First-principles data

Crystal, Case, Theory, Remark, Relative enthalpy ΔH vs. the P42/nmc polymorph [meV atom⁻¹]
monoclinic zirconium(IV) oxide, at 7.5 GPa, rigid-ion Morse (force field), doubtful, 19.47